Relaxed structures from a DFT study of Na on Zn's site in MgZn3Se4 (P-43m)

They can include metastable forms and reference structures, such as a clean host or a free molecule. Learned potentials proposed many of the starting structures, and made any amorphous part.

A periodic cell (Mg6NaSe24Zn17, charge -1), relaxed in r2SCAN:
48
Lattice="-5.7376 -5.7376 5.7376 -5.7376 5.7376 5.7376 -5.7376 0 -11.4751" pbc="T T T"
Se -10.036 -1.521 -7.158
Se -7.339 1.317 -7.093
Mg -11.452 5.709 -5.755
Zn -8.569 -2.921 -5.738
Mg -5.757 -0.034 -5.714
Zn -8.647 2.816 -5.738
Se -9.88 -4.409 -4.373
Se -7.211 -1.491 -4.235
Se -10.028 1.457 -4.233
Na -11.486 -2.85 -2.864
Zn -2.869 -0.007 -2.87
Zn -11.478 2.873 -2.867
Zn -5.753 -2.867 -2.834
Zn -8.567 0.034 -2.832
Se -7.212 -4.285 -1.458
Se -4.272 -1.46 -1.458
Se -12.926 1.454 -1.505
Se -7.157 1.52 -1.468
Se -10 4.276 -1.477
Se -9.861 -1.333 -1.332
Zn -8.568 -2.837 0.021
Mg -11.456 0.03 0.017
Mg -5.75 0.002 0.006
Zn -8.609 2.879 -0.01
Se -9.981 -4.285 1.448
Se -12.92 -1.52 1.42
Se -7.184 -1.456 1.521
Se -1.477 -1.459 1.478
Se -4.266 1.45 1.459
Se -10.008 1.514 1.493
Se -7.202 4.276 1.458
Zn -11.451 -2.87 2.817
Zn -14.298 -0.048 2.826
Zn -5.72 2.87 2.836
Zn -5.767 -2.873 2.92
Zn -2.921 -0.051 2.913
Zn -8.609 0.026 2.869
Se -10.034 -1.455 4.216
Se -7.207 1.514 4.242
Se -4.265 4.249 4.236
Se -7.234 -4.288 4.29
Zn -8.652 -2.84 5.711
Mg -11.465 0.003 5.732
Mg -5.759 0.03 5.719
Zn -8.602 2.88 5.747
Se -7.354 -1.337 7.063
Se -10.056 1.52 7.205
Zn -8.647 0.029 8.564

A periodic cell (Mg6NaSe24Zn17, charge +1), relaxed in r2SCAN:
48
Lattice="-5.7376 -5.7376 5.7376 -5.7376 5.7376 5.7376 -5.7376 0 -11.4751" pbc="T T T"
Se -9.986 4.258 -7.183
Se -7.54 1.186 -6.945
Zn -8.684 -2.629 -5.824
Mg -11.324 -0.041 -5.848
Mg -5.852 -0.074 -5.639
Zn -8.715 2.791 -5.614
Se -10.589 -3.696 -4.595
Se -12.396 -2.064 -4.602
Se -12.911 4.297 -4.296
Se -7.273 -1.535 -4.16
Se -10.117 1.429 -4.162
Zn -2.974 -0.108 -3.018
Zn -11.544 2.88 -2.856
Zn -5.746 -2.892 -2.809
Zn -8.554 0.074 -2.822
Zn -14.633 0.338 -2.518
Na -11.484 -2.925 -2.123
Se -4.276 -1.478 -1.458
Se -7.131 1.553 -1.497
Se -7.215 -4.287 -1.398
Se -10.085 4.235 -1.399
Se -12.971 1.546 -1.337
Se -9.799 -1.182 -1.213
Mg -0.114 0.01 -0.127
Mg -5.718 0.044 -0.024
Zn -8.607 2.798 0.001
Zn -8.585 -2.8 0.071
Mg -11.448 0.092 0.124
Se -10.045 -4.273 1.39
Se -4.221 1.558 1.368
Se -7.2 4.224 1.413
Se -12.962 -1.474 1.459
Se -7.132 -1.437 1.47
Se -9.975 1.514 1.571
Zn -2.894 0.051 2.724
Zn -5.743 -2.923 2.771
Zn -11.389 -2.845 2.846
Zn -5.717 2.871 2.814
Zn -8.518 0.023 2.866
Zn -14.056 -0.352 3.251
Se -7.244 -4.405 3.999
Se -4.276 -1.458 4.02
Se -9.918 -1.446 4.24
Se -7.119 1.472 4.28
Zn -8.519 -3.008 5.498
Mg -11.424 -0.057 5.744
Zn -8.523 2.902 5.687
Se -9.925 1.444 7.13

A periodic cell (Mg6NaSe24Zn17, atomic moments summing to 0.7 μB), relaxed in r2SCAN:
48
Lattice="-5.7376 -5.7376 5.7376 -5.7376 5.7376 5.7376 -5.7376 0 -11.4751" pbc="T T T"
Se -7.383 1.322 -7.063
Zn -8.565 -2.885 -5.753
Mg -5.744 -0.028 -5.717
Zn -8.667 2.853 -5.714
Se -9.859 -4.407 -4.402
Se -7.213 -1.485 -4.235
Se -10.04 1.458 -4.225
Na -11.496 -2.84 -2.859
Zn -2.878 -0.02 -2.872
Zn -11.485 2.895 -2.864
Zn -5.745 -2.866 -2.835
Zn -8.57 0.035 -2.846
Se -7.209 -4.28 -1.459
Se -4.277 -1.464 -1.456
Se -12.928 1.457 -1.506
Se -7.169 1.51 -1.465
Se -9.997 4.281 -1.483
Se -9.84 -1.33 -1.314
Zn -8.565 -2.862 0.036
Mg -11.465 0.043 0.032
Mg -5.76 -0.009 0.008
Zn -8.608 2.883 -0.015
Se -12.922 -1.513 1.432
Se -9.986 -4.287 1.457
Se -7.196 -1.461 1.519
Se -1.49 -1.459 1.484
Se -9.998 1.516 1.491
Se -4.281 1.452 1.463
Se -7.208 4.272 1.459
Zn -11.46 -2.881 2.823
Zn -14.295 -0.033 2.835
Zn -5.739 2.869 2.84
Zn -5.776 -2.884 2.912
Zn -8.613 0.023 2.871
Zn -2.933 -0.045 2.902
Se -10.038 -1.46 4.218
Se -7.224 1.513 4.25
Se -4.277 4.252 4.242
Se -7.247 -4.29 4.279
Se -4.309 -1.519 4.305
Zn -8.673 -2.872 5.695
Mg -11.469 -0.004 5.732
Mg -5.756 0.038 5.71
Mg -5.75 5.709 5.713
Zn -8.614 2.88 5.752
Se -7.397 -1.324 7.038
Se -10.056 1.512 7.205
Zn -8.659 0.036 8.588

A periodic cell (Mg6NaSe24Zn17, charge +2, atomic moments summing to 0.7 μB), relaxed in r2SCAN:
48
Lattice="-5.7376 -5.7376 5.7376 -5.7376 5.7376 5.7376 -5.7376 0 -11.4751" pbc="T T T"
Se -9.993 4.258 -7.184
Se -7.575 1.15 -6.929
Zn -8.721 -2.65 -5.822
Mg -11.369 -0.05 -5.829
Mg -5.833 -0.106 -5.629
Zn -8.737 2.808 -5.616
Se -10.596 -3.685 -4.532
Se -12.408 -2.062 -4.542
Se -7.294 -1.549 -4.165
Se -10.121 1.413 -4.159
Zn -2.953 -0.109 -3.014
Zn -11.555 2.889 -2.873
Zn -8.517 0.102 -2.849
Zn -14.641 0.33 -2.534
Na -11.472 -2.888 -2.022
Se -4.27 -1.488 -1.481
Se -7.121 1.564 -1.5
Se -7.201 -4.295 -1.427
Se -12.989 1.559 -1.357
Se -10.087 4.224 -1.414
Se -9.71 -1.119 -1.132
Mg -0.103 0.028 -0.114
Mg -5.701 0.043 -0.047
Zn -8.593 2.817 -0.005
Zn -8.554 -2.884 0.068
Mg -11.515 0.124 0.133
Se -10.046 -4.281 1.39
Se -7.147 -1.425 1.447
Se -1.445 -1.44 1.428
Se -4.226 1.56 1.36
Se -7.19 4.228 1.412
Se -12.965 -1.494 1.454
Se -9.959 1.503 1.54
Zn -5.743 -2.934 2.742
Zn -2.91 0.044 2.689
Zn -11.371 -2.836 2.847
Zn -5.716 2.868 2.812
Zn -8.52 0.027 2.875
Zn -11.47 2.841 2.905
Zn -14.065 -0.358 3.242
Se -7.234 -4.391 4.003
Se -4.302 -1.442 4.024
Se -9.906 -1.449 4.239
Se -7.12 1.472 4.272
Zn -8.505 -2.999 5.51
Mg -11.416 -0.064 5.738
Zn -8.525 2.897 5.673
Se -9.926 1.447 7.118

A periodic cell (Mg12NaSe48Zn35, charge -1), relaxed in r2SCAN:
96
Lattice="5.7376 11.4751 5.7376 5.7376 5.7376 -11.4751 -5.7376 11.4751 -5.7376" pbc="T T T"
Zn 0.002 14.356 -14.344
Se 4.254 12.957 -12.954
Se 1.475 15.752 -12.951
Se 4.276 18.669 -12.935
Mg 5.715 11.479 -11.489
Zn 2.859 14.346 -11.481
Mg -0.026 17.19 -11.463
Mg 5.738 17.201 -11.473
Zn 2.898 20.109 -11.458
Mg 5.737 22.953 -11.471
Se 4.128 10.122 -10.128
Se 1.438 12.975 -10.024
Se -1.485 15.726 -9.983
Se 4.273 15.732 -10.002
Se 1.476 18.676 -10.017
Se 7.206 18.665 -10
Se 4.299 21.489 -9.977
Zn 0.014 8.596 -8.612
Na 5.739 8.597 -8.612
Zn -2.85 11.471 -8.61
Zn 2.834 11.489 -8.641
Zn 5.738 14.316 -8.604
Zn 0.002 14.35 -8.613
Zn 2.867 17.208 -8.614
Zn 0.003 20.077 -8.624
Zn 5.736 20.072 -8.607
Zn 2.875 22.956 -8.605
Zn 8.598 22.951 -8.604
Se 1.471 9.996 -7.208
Se -1.425 12.929 -7.237
Se 4.259 12.928 -7.204
Se 1.473 15.743 -7.208
Se 7.205 15.728 -7.208
Se 4.275 18.663 -7.208
Se 10 18.669 -7.197
Se 1.472 21.476 -7.21
Se 7.177 21.48 -7.237
Se 4.269 24.427 -7.202
Se 4.128 7.072 -7.088
Se 7.348 10.128 -7.088
Zn -2.834 14.299 -5.751
Zn 8.577 20.102 -5.753
Mg -0.005 5.729 -5.723
Zn -2.856 8.6 -5.742
Zn 2.838 8.56 -5.719
Mg 0.007 11.459 -5.744
Mg 5.763 11.483 -5.722
Zn 2.865 14.332 -5.743
Zn 8.616 14.343 -5.728
Mg -0.001 17.202 -5.74
Mg 5.739 17.195 -5.734
Zn 2.88 20.074 -5.746
Mg 5.742 22.949 -5.746
Se -4.131 12.81 -4.394
Se -1.43 9.969 -4.279
Se 4.26 9.998 -4.277
Se 1.464 12.938 -4.267
Se -1.46 15.741 -4.271
Se 4.259 15.733 -4.267
Se 9.999 15.75 -4.261
Se 1.476 18.674 -4.285
Se 7.2 18.663 -4.277
Se 4.278 21.471 -4.281
Se 1.436 7.186 -4.227
Se 7.206 12.965 -4.243
Zn 2.858 5.724 -2.859
Zn -0.003 8.595 -2.854
Zn -2.836 11.451 -2.902
Zn 2.865 11.458 -2.874
Zn -0.011 14.337 -2.862
Zn 5.711 14.327 -2.855
Zn 2.864 17.209 -2.868
Zn 0.025 20.087 -2.883
Zn -0.001 2.858 -2.848
Zn -2.827 17.23 -2.834
Zn 8.566 17.179 -2.832
Se 1.476 4.251 -1.453
Se 4.276 7.202 -1.472
Se 1.472 9.996 -1.461
Se 4.249 12.926 -1.459
Se 1.468 15.741 -1.462
Se -1.423 18.721 -1.463
Se 4.275 18.666 -1.475
Se 1.494 21.461 -1.498
Se 7.155 15.701 -1.449
Zn 2.872 8.592 0.005
Mg 5.742 11.469 -0.004
Zn 2.862 14.338 0.011
Zn 8.598 14.341 0.008
Mg 0.026 22.921 -0.015
Se 1.48 7.19 1.469
Se 4.276 10.003 1.463
Se 7.202 12.931 1.476
Se 4.262 15.732 1.48
Se 1.47 18.689 1.464
Zn 2.877 11.463 2.877

A periodic cell (Mg6NaSe24Zn17, net moment 1 μB), relaxed in HSE06:
48
Lattice="-5.7376 -5.7376 5.7376 -5.7376 5.7376 5.7376 -5.7376 0 -11.4751" pbc="T T T"
Se -7.375 1.332 -7.066
Zn -8.564 -2.877 -5.754
Mg -5.739 -0.025 -5.718
Zn -8.667 2.861 -5.717
Se -9.863 -4.398 -4.404
Se -7.209 -1.481 -4.244
Se -10.041 1.452 -4.23
Na -11.494 -2.847 -2.865
Zn -2.878 -0.017 -2.871
Zn -11.483 2.895 -2.865
Zn -5.744 -2.866 -2.835
Zn -8.574 0.024 -2.848
Se -7.207 -4.284 -1.463
Se -4.28 -1.457 -1.453
Se -12.924 1.452 -1.501
Se -7.172 1.506 -1.468
Se -10.001 4.28 -1.479
Se -9.855 -1.344 -1.316
Zn -8.561 -2.869 0.035
Mg -11.458 0.038 0.029
Mg -5.759 -0.006 0.009
Zn -8.608 2.88 -0.012
Se -12.921 -1.505 1.428
Se -9.989 -4.287 1.452
Se -7.192 -1.459 1.513
Se -1.489 -1.459 1.483
Se -10.006 1.513 1.488
Se -4.284 1.453 1.466
Se -7.209 4.279 1.456
Zn -11.458 -2.881 2.823
Zn -14.3 -0.032 2.84
Zn -5.745 2.871 2.839
Zn -5.773 -2.883 2.911
Zn -8.614 0.022 2.869
Zn -2.932 -0.041 2.899
Se -10.039 -1.457 4.226
Se -4.282 4.26 4.248
Se -7.241 -4.289 4.283
Se -4.311 -1.51 4.311
Se -7.22 1.511 4.251
Zn -8.673 -2.876 5.698
Mg -11.471 -0.002 5.733
Mg -5.765 0.035 5.712
Zn -8.616 2.879 5.749
Mg -5.755 5.716 5.721
Se -7.385 -1.342 7.048
Se -10.053 1.507 7.207
Zn -8.653 0.028 8.588

A periodic cell (Mg6NaSe24Zn17, charge -1), relaxed in HSE06:
48
Lattice="-5.7376 -5.7376 5.7376 -5.7376 5.7376 5.7376 -5.7376 0 -11.4751" pbc="T T T"
Zn -8.648 -0.045 -8.562
Se -10.038 -1.512 -7.163
Se -7.326 1.331 -7.099
Zn -8.577 -2.917 -5.734
Mg -5.761 -0.033 -5.722
Zn -8.638 2.821 -5.741
Mg -11.453 5.707 -5.749
Se -9.893 -4.4 -4.37
Se -7.206 -1.491 -4.236
Se -10.029 1.461 -4.24
Na -11.482 -2.846 -2.864
Zn -2.869 -0.006 -2.869
Zn -11.477 2.874 -2.867
Zn -5.752 -2.869 -2.834
Zn -8.577 0.024 -2.837
Se -7.212 -4.287 -1.461
Se -4.276 -1.456 -1.455
Se -12.926 1.461 -1.498
Se -7.16 1.511 -1.473
Se -9.997 4.273 -1.472
Se -9.869 -1.342 -1.336
Zn -8.571 -2.84 0.019
Mg -11.455 0.026 0.011
Mg -5.75 0.006 0.009
Zn -8.606 2.875 -0.013
Se -9.985 -4.291 1.445
Se -12.917 -1.509 1.425
Se -7.182 -1.453 1.515
Se -1.479 -1.466 1.473
Se -10.009 1.51 1.489
Se -4.264 1.451 1.462
Se -7.202 4.281 1.454
Zn -11.449 -2.872 2.816
Zn -14.307 -0.042 2.824
Zn -5.724 2.87 2.834
Zn -5.767 -2.874 2.919
Zn -8.607 0.026 2.868
Se -10.035 -1.451 4.222
Se -7.206 1.511 4.248
Se -4.271 4.248 4.238
Se -7.229 -4.292 4.292
Zn -8.646 -2.841 5.713
Mg -11.466 0.007 5.731
Mg -5.761 0.025 5.726
Zn -8.607 2.876 5.748
Se -7.348 -1.344 7.071
Se -10.053 1.512 7.21
Zn -8.638 0.023 8.572

A periodic cell (Mg6NaSe24Zn17, net moment 1 μB), relaxed in HSE06:
48
Lattice="-5.7376 -5.7376 5.7376 -5.7376 5.7376 5.7376 -5.7376 0 -11.4751" pbc="T T T"
Se -7.318 1.348 -7.112
Zn -8.51 -2.806 -5.805
Mg -5.765 -0.007 -5.705
Zn -8.641 2.808 -5.734
Se -9.707 -4.564 -4.547
Se -7.202 -1.481 -4.225
Se -10.033 1.463 -4.228
Na -11.429 -2.95 -2.957
Zn -2.899 -0.002 -2.862
Zn -11.472 2.886 -2.871
Zn -8.579 0.036 -2.827
Se -15.729 -1.458 -1.464
Se -12.922 1.445 -1.495
Se -7.175 1.52 -1.464
Se -10.015 4.278 -1.456
Se -7.202 -4.268 -1.446
Se -4.292 -1.455 -1.448
Se -9.875 -1.396 -1.387
Zn -8.573 -2.833 0.041
Mg -11.425 0.006 -0.003
Mg -5.759 0.018 0.019
Zn -8.603 2.881 0.006
Se -12.927 -1.501 1.415
Se -9.996 -4.266 1.46
Se -1.514 -1.461 1.512
Se -7.189 -1.449 1.522
Se -10.001 1.498 1.482
Se -4.288 1.481 1.485
Se -7.219 4.292 1.475
Zn -11.455 -2.865 2.842
Zn -5.774 -2.879 2.914
Zn -14.241 -0.094 2.934
Zn -8.606 0.029 2.88
Zn -2.945 -0.015 2.926
Zn -11.471 2.859 2.892
Zn -5.751 2.892 2.86
Se -10.042 -1.438 4.231
Se -7.269 -4.259 4.288
Se -4.327 -1.496 4.317
Se -7.224 1.524 4.263
Zn -8.678 -2.823 5.727
Mg -5.78 0.047 5.739
Mg -5.847 5.669 5.684
Mg -11.47 0.005 5.751
Zn -8.632 2.883 5.754
Se -7.333 -1.365 7.091
Se -10.054 1.512 7.22
Zn -8.637 0.021 8.562

A periodic cell (Mg6NaSe24Zn17, charge +1), relaxed in HSE06 with forces of up to 0.18 eV/Å left:
48
Lattice="-5.7376 -5.7376 5.7376 -5.7376 5.7376 5.7376 -5.7376 0 -11.4751" pbc="T T T"
Se -9.993 4.255 -7.179
Se -7.544 1.182 -6.938
Zn -8.68 -2.632 -5.821
Mg -11.322 -0.043 -5.85
Mg -5.851 -0.077 -5.628
Zn -8.722 2.792 -5.612
Se -10.609 -3.681 -4.605
Se -12.375 -2.074 -4.607
Se -7.274 -1.542 -4.154
Se -10.119 1.425 -4.163
Zn -2.975 -0.108 -3.02
Zn -11.546 2.88 -2.86
Zn -8.553 0.075 -2.825
Zn -14.631 0.336 -2.517
Na -11.482 -2.926 -2.113
Se -4.274 -1.477 -1.457
Se -7.134 1.554 -1.497
Se -7.213 -4.276 -1.393
Se -10.091 4.233 -1.399
Se -12.962 1.546 -1.332
Se -9.799 -1.181 -1.216
Mg -0.119 0.015 -0.13
Mg -5.718 0.046 -0.027
Zn -8.606 2.802 0
Zn -8.588 -2.798 0.072
Mg -11.444 0.092 0.131
Se -10.046 -4.268 1.397
Se -1.44 -1.439 1.437
Se -4.226 1.559 1.367
Se -7.199 4.225 1.414
Se -12.964 -1.478 1.455
Se -7.13 -1.437 1.468
Se -9.967 1.519 1.568
Zn -2.897 0.052 2.722
Zn -5.74 -2.924 2.768
Zn -11.391 -2.84 2.848
Zn -5.717 2.872 2.813
Zn -8.52 0.019 2.863
Zn -11.479 2.844 2.93
Zn -14.052 -0.353 3.255
Se -7.245 -4.4 3.996
Se -4.273 -1.46 4.023
Se -9.913 -1.451 4.243
Se -7.118 1.467 4.273
Zn -8.518 -3.009 5.504
Mg -11.427 -0.061 5.737
Zn -8.52 2.902 5.68
Se -9.925 1.444 7.121

A periodic cell (Mg6NaSe24Zn17, charge +2, net moment 1 μB), relaxed in HSE06:
48
Lattice="-5.7376 -5.7376 5.7376 -5.7376 5.7376 5.7376 -5.7376 0 -11.4751" pbc="T T T"
Se -10.016 4.258 -7.166
Se -7.526 1.196 -6.963
Zn -8.745 -2.652 -5.84
Mg -11.363 -0.068 -5.841
Mg -5.877 -0.107 -5.648
Zn -8.75 2.768 -5.635
Se -10.613 -3.672 -4.514
Se -12.389 -2.056 -4.516
Se -4.33 1.427 -4.34
Se -7.31 -1.566 -4.173
Se -10.137 1.393 -4.157
Zn -2.946 -0.111 -3
Zn -8.471 0.145 -2.89
Zn -11.557 2.889 -2.877
Zn -14.661 0.319 -2.537
Na -11.412 -2.86 -1.975
Se -4.272 -1.492 -1.476
Se -7.104 1.582 -1.501
Se -12.996 1.553 -1.364
Se -10.101 4.225 -1.408
Se -9.605 -1.064 -1.04
Mg -5.682 0.059 -0.057
Zn -8.597 2.83 -0.012
Zn -8.532 -2.984 0.092
Mg -11.552 0.149 0.161
Se -12.971 -1.511 1.433
Se -7.183 -1.406 1.401
Se -1.446 -1.438 1.425
Se -4.228 1.557 1.37
Se -7.196 4.23 1.409
Se -9.959 1.503 1.532
Zn -5.757 -2.938 2.724
Zn -2.898 0.045 2.719
Zn -11.362 -2.818 2.834
Zn -5.716 2.875 2.811
Zn -8.53 0.036 2.885
Zn -11.469 2.853 2.903
Zn -14.075 -0.379 3.225
Se -7.238 -4.374 4.011
Se -4.325 -1.452 4
Se -9.9 -1.453 4.241
Se -12.926 1.42 4.292
Se -7.115 1.464 4.268
Zn -8.51 -2.998 5.538
Mg -5.85 -5.696 5.633
Mg -11.415 -0.081 5.732
Zn -8.517 2.896 5.671
Se -9.937 1.443 7.101

A periodic cell (Mg6NaSe24Zn17, charge +1), relaxed in DD-RSH-CAM with forces of up to 0.29 eV/Å left:
48
Lattice="-5.7376 -5.7376 5.7376 -5.7376 5.7376 5.7376 -5.7376 0 -11.4751" pbc="T T T"
Se -10.002 4.261 -7.164
Se -7.524 1.188 -6.94
Zn -8.681 -2.633 -5.813
Mg -11.321 -0.05 -5.847
Mg -5.852 -0.076 -5.632
Zn -8.721 2.791 -5.61
Se -10.626 -3.684 -4.591
Se -12.357 -2.072 -4.589
Se -7.263 -1.535 -4.158
Se -10.133 1.414 -4.172
Zn -2.979 -0.113 -3.026
Zn -11.55 2.877 -2.856
Zn -5.743 -2.893 -2.8
Zn -8.558 0.074 -2.826
Zn -14.608 0.315 -2.532
Na -11.481 -2.927 -2.11
Se -7.125 1.549 -1.494
Se -7.206 -4.282 -1.381
Se -4.282 -1.467 -1.445
Se -10.102 4.243 -1.394
Se -12.956 1.534 -1.319
Se -9.821 -1.184 -1.221
Mg -0.119 0.019 -0.126
Mg -5.719 0.05 -0.027
Zn -8.612 2.799 -0.002
Zn -8.59 -2.797 0.069
Mg -11.445 0.09 0.128
Se -10.056 -4.276 1.383
Se -12.96 -1.464 1.443
Se -4.236 1.556 1.358
Se -7.19 4.229 1.402
Se -7.123 -1.426 1.457
Se -9.98 1.511 1.564
Zn -2.89 0.058 2.719
Zn -5.738 -2.926 2.761
Zn -11.39 -2.835 2.842
Zn -5.717 2.872 2.818
Zn -8.52 0.021 2.863
Zn -14.069 -0.336 3.24
Se -7.239 -4.411 4
Se -4.277 -1.453 4.026
Se -9.921 -1.441 4.255
Se -7.107 1.455 4.287
Zn -8.512 -3.005 5.51
Mg -11.426 -0.058 5.739
Zn -8.519 2.902 5.679
Se -9.923 1.43 7.112
Se -7.165 4.306 7.166

A periodic cell (Mg6NaSe24Zn17, net moment 1 μB), relaxed in DD-RSH-CAM:
48
Lattice="-5.7376 -5.7376 5.7376 -5.7376 5.7376 5.7376 -5.7376 0 -11.4751" pbc="T T T"
Se -7.357 1.338 -7.067
Zn -8.564 -2.873 -5.754
Mg -5.737 -0.022 -5.721
Zn -8.667 2.866 -5.716
Se -9.882 -4.392 -4.403
Se -7.199 -1.47 -4.255
Se -10.05 1.445 -4.24
Na -11.494 -2.848 -2.866
Zn -8.578 0.021 -2.851
Zn -2.878 -0.017 -2.871
Zn -11.483 2.895 -2.865
Zn -5.744 -2.865 -2.835
Se -7.2 -4.291 -1.456
Se -12.914 1.444 -1.49
Se -7.167 1.495 -1.461
Se -10.011 4.288 -1.47
Se -4.289 -1.449 -1.443
Se -9.877 -1.351 -1.321
Zn -8.563 -2.871 0.034
Mg -11.459 0.034 0.026
Mg -5.759 -0.004 0.009
Zn -8.608 2.879 -0.012
Se -9.999 -4.296 1.444
Se -12.914 -1.492 1.421
Se -7.2 4.287 1.447
Se -7.184 -1.452 1.503
Se -1.478 -1.451 1.474
Se -4.291 1.445 1.459
Se -10.017 1.504 1.478
Zn -11.459 -2.881 2.825
Zn -14.304 -0.03 2.844
Zn -5.745 2.871 2.839
Zn -5.771 -2.882 2.91
Zn -8.613 0.023 2.868
Zn -2.929 -0.039 2.894
Se -10.045 -1.449 4.237
Se -7.229 -4.298 4.29
Se -4.317 -1.498 4.318
Se -7.21 1.499 4.263
Se -4.293 4.27 4.259
Zn -8.672 -2.882 5.697
Mg -11.473 -0.001 5.733
Mg -5.761 0.032 5.715
Zn -8.616 2.879 5.749
Mg -5.757 5.718 5.724
Se -7.367 -1.347 7.049
Se -10.058 1.495 7.199
Zn -8.651 0.026 8.595

A periodic cell (Mg6NaSe24Zn17, charge -1), relaxed in DD-RSH-CAM:
48
Lattice="-5.7376 -5.7376 5.7376 -5.7376 5.7376 5.7376 -5.7376 0 -11.4751" pbc="T T T"
Zn -8.641 -0.042 -8.562
Se -10.044 -1.501 -7.155
Se -7.304 1.337 -7.105
Zn -8.583 -2.915 -5.729
Mg -5.761 -0.029 -5.727
Zn -8.633 2.823 -5.746
Mg -11.453 5.711 -5.744
Se -9.916 -4.393 -4.364
Se -10.037 1.456 -4.251
Se -7.197 -1.482 -4.245
Na -11.482 -2.846 -2.864
Zn -2.869 -0.007 -2.869
Zn -11.477 2.875 -2.867
Zn -5.753 -2.869 -2.833
Zn -8.583 0.021 -2.84
Se -7.206 -4.296 -1.453
Se -12.919 1.455 -1.486
Se -7.153 1.5 -1.467
Se -10.006 4.282 -1.463
Se -4.284 -1.449 -1.446
Se -9.891 -1.347 -1.342
Zn -8.577 -2.841 0.015
Mg -11.456 0.022 0.006
Mg -5.751 0.007 0.009
Zn -8.606 2.873 -0.013
Se -9.993 -4.302 1.435
Se -12.91 -1.498 1.418
Se -7.194 4.288 1.445
Se -1.47 -1.457 1.464
Se -7.176 -1.447 1.505
Se -4.27 1.442 1.454
Se -10.02 1.501 1.48
Zn -11.449 -2.873 2.815
Zn -14.313 -0.038 2.824
Zn -5.723 2.87 2.833
Zn -5.767 -2.874 2.92
Zn -8.607 0.027 2.868
Se -10.041 -1.445 4.232
Se -4.28 4.257 4.247
Se -7.22 -4.303 4.301
Se -7.194 1.502 4.257
Zn -8.64 -2.842 5.718
Mg -11.466 0.008 5.731
Mg -5.76 0.021 5.731
Zn -8.607 2.875 5.749
Se -7.326 -1.349 7.078
Se -10.06 1.502 7.203
Zn -8.633 0.02 8.575

A periodic cell (Mg6NaSe24Zn17, net moment 1 μB), relaxed in DD-RSH-CAM:
48
Lattice="-5.7376 -5.7376 5.7376 -5.7376 5.7376 5.7376 -5.7376 0 -11.4751" pbc="T T T"
Se -7.292 1.349 -7.12
Zn -8.504 -2.79 -5.811
Mg -5.766 -0.003 -5.706
Zn -8.635 2.806 -5.741
Se -9.712 -4.577 -4.557
Se -7.193 -1.47 -4.228
Se -10.039 1.458 -4.239
Na -11.43 -2.951 -2.957
Zn -2.9 -0.002 -2.863
Zn -11.475 2.881 -2.869
Zn -8.585 0.035 -2.827
Se -12.918 1.433 -1.479
Se -7.168 1.512 -1.458
Se -7.194 -4.27 -1.434
Se -15.736 -1.442 -1.448
Se -9.898 -1.405 -1.397
Se -4.299 -1.445 -1.438
Se -10.03 4.284 -1.444
Zn -8.579 -2.83 0.04
Mg -11.421 0 -0.011
Mg -5.76 0.02 0.019
Zn -8.603 2.879 0.006
Se -12.925 -1.483 1.401
Se -10.007 -4.274 1.451
Se -1.508 -1.456 1.508
Se -7.182 -1.44 1.512
Se -10.012 1.488 1.471
Se -4.296 1.473 1.478
Se -7.21 4.3 1.466
Zn -11.458 -2.861 2.839
Zn -5.775 -2.878 2.912
Zn -8.605 0.03 2.88
Zn -2.943 -0.011 2.927
Zn -11.468 2.86 2.894
Zn -5.748 2.895 2.861
Zn -14.236 -0.101 2.952
Se -10.051 -1.43 4.239
Se -7.264 -4.265 4.296
Se -4.34 -1.484 4.325
Se -7.212 1.518 4.272
Zn -8.676 -2.822 5.731
Mg -5.781 0.046 5.745
Mg -5.862 5.665 5.681
Mg -11.47 0.006 5.751
Zn -8.632 2.881 5.754
Se -7.307 -1.374 7.095
Se -10.06 1.501 7.214
Zn -8.63 0.016 8.561

A periodic cell (Mg6NaSe24Zn17, charge +2, net moment 1 μB), relaxed in DD-RSH-CAM:
48
Lattice="-5.7376 -5.7376 5.7376 -5.7376 5.7376 5.7376 -5.7376 0 -11.4751" pbc="T T T"
Se -10.029 4.266 -7.152
Se -7.508 1.207 -6.967
Zn -8.747 -2.66 -5.837
Mg -11.363 -0.08 -5.842
Mg -5.885 -0.108 -5.654
Zn -8.76 2.763 -5.636
Se -10.621 -3.679 -4.491
Se -12.372 -2.052 -4.488
Se -4.347 1.418 -4.351
Se -7.304 -1.566 -4.18
Se -10.154 1.379 -4.166
Zn -2.949 -0.108 -3
Zn -8.464 0.155 -2.907
Zn -11.563 2.889 -2.875
Zn -14.64 0.291 -2.559
Na -11.4 -2.857 -1.963
Se -4.276 -1.483 -1.465
Se -7.098 1.579 -1.497
Se -12.992 1.538 -1.36
Se -10.114 4.235 -1.405
Se -9.614 -1.053 -1.033
Mg -5.68 0.064 -0.059
Zn -8.602 2.833 -0.015
Zn -8.524 -2.998 0.098
Mg -11.561 0.152 0.166
Se -12.974 -1.502 1.423
Se -7.179 -1.395 1.382
Se -1.436 -1.427 1.415
Se -4.236 1.552 1.366
Se -7.19 4.237 1.404
Se -9.969 1.496 1.526
Zn -5.753 -2.937 2.712
Zn -2.892 0.048 2.723
Zn -11.363 -2.81 2.831
Zn -5.716 2.874 2.818
Zn -8.527 0.035 2.884
Zn -11.468 2.855 2.909
Zn -14.099 -0.361 3.206
Se -7.229 -4.372 4.016
Se -4.328 -1.452 4.006
Se -9.902 -1.446 4.25
Se -12.917 1.411 4.296
Se -7.104 1.45 4.279
Mg -5.85 -5.685 5.635
Zn -8.506 -2.992 5.551
Mg -11.416 -0.085 5.73
Zn -8.514 2.894 5.671
Se -9.935 1.426 7.088
